First-principles data

Mg3La3Pd2In (P-62m), (10-10) surface, 6.5 Å film / HSE06 hybrid DFT / electron work function: 2.6 eV
Rb3K2CuAs2 (R-3m) / DFT (PBEsol) (remark: doubtful) / static dielectric constant ε0: 15
(010)-oriented Mg2La3Au3Sn surface (Amm2), 19.6 Å thick / HISS / density of states within about 0.2 eV of the Fermi energy: 0.574 states/eV per atom
NaLiZnSe2 (C2/m), (110) surface, 7.6 Å film / HISS / calculated Eg (direct): 3.597 eV